Calculated properties

SnCu$_2$Cs$_2$S$_4$ (space group C2) by r2SCAN meta-GGA -> volume 30.7 Å^3/atom
Sr2MgMoN4 (space group P3121) by GGA-PBEsol -> volume 16.4 Å^3/atom
Pt3Pb7 (space group Im-3m) by r2SCAN meta-GGA -> volume 25.5 Å^3/atom
La$_3$I (space group P-6m2) by r²SCAN+rVV10 -> volume 37.1 Å^3/atom